First-principles data

Within DFT (LDA), monoclinic Mn$_{3}$Co$_{2}$ (001) (space group C2/c, no. 15) (11.7 Å thick layer) (remark: doubtful) is found to have a near-Fermi-level density of states (DOS, window half-width ≈ 0.2 eV) of 1.403 states/eV per atom, a spin polarisation in the vicinity of the Fermi level of -1.63 % and a maximum site-projected spin moment of 3.189 Bohr magnetons. Within DFT (LDA), a (0001) film of Hf2Se (about 12 Å thick) is found to have a near-Fermi-level density of states (DOS, window half-width ≈ 0.2 eV) of 1.233 states/eV per atom. Within DFT-PBEsol, fcc Ag (311) (4.9 Å thick layer) is found to have a near-Fermi-level density of states (DOS, window half-width ≈ 0.2 eV) of 0.305 states/eV per atom. Within optB88-vdW, hexagonal La$_{2}$PdCuGe$_{2}$ (11-20) (space group P-6m2, no. 187) (4.3 Å thick layer) is found to have a near-Fermi-level density of states (DOS, window half-width ≈ 0.2 eV) of 1.063 states/eV per atom. rhombohedral Pd$_{3}$Se$_{2}$ (0001) (space group R32, no. 155) (10.4 Å thick layer) was studied in optB88-vdW, where its near-Fermi-level density of states (DOS, window half-width ≈ 0.2 eV) equals 0.727 states/eV per atom. The (100) surface of CrIr (space group Pmma) (8.3 Å film) was studied in rMS-RPBEl, where its near-Fermi-level density of states (DOS, window half-width ≈ 0.2 eV) equals 0.928 states/eV per atom. Within DFT-HSE06, rhombohedral Fe$_{3}$Ga$_{2}$ (11-20) (space group R-3m, no. 166) (8.1 Å thick layer) (remark: doubtful: the cells may be in different spin or electronic states, so their differences needn't come from the stated change) is found to have a near-Fermi-level density of states (DOS, window half-width ≈ 0.2 eV) of 0.248 states/eV per atom, a spin polarisation in the vicinity of the Fermi level of 6.23 % and a maximum site-projected spin moment of 3.087 Bohr magnetons. Ti2TaCo3 (space group P4/mmm) was studied in WC, where its near-Fermi-level density of states (DOS, window half-width ≈ 0.2 eV) equals 0.926 states/eV per atom. Within DFT-PBEsol, trigonal Mn$_{2}$Fe$_{5}$Co (11-20) (space group P3m1, no. 156) (4.9 Å thick layer) (remark: doubtful: the cells may differ in a second way, such as a distortion that only some of them made, so their differences needn't come from the stated change) is found to have a near-Fermi-level density of states (DOS, window half-width ≈ 0.2 eV) of 1.254 states/eV per atom, a spin polarisation in the vicinity of the Fermi level of -17.25 % and a maximum site-projected spin moment of 2.920 Bohr magnetons. Within DFT-PBEsol, tetragonal Hf$_{5}$Fe$_{4}$Zn (101) (space group P4/mmm, no. 123) (12.2 Å thick layer) is found to have a near-Fermi-level density of states (DOS, window half-width ≈ 0.2 eV) of 0.820 states/eV per atom. The (110) surface of NbPd (space group P4/mmm) (7.9 Å film) was studied in DFT-r2SCAN, where its near-Fermi-level density of states (DOS, window half-width ≈ 0.2 eV) equals 1.047 states/eV per atom. A (110) slab of LaAlGe (thickness ~8 Å, Zn replacing the outermost Al atoms) was studied in vdW-DF-cx, where its near-Fermi-level density of states (DOS, window half-width ≈ 0.2 eV) equals 0.565 states/eV per atom.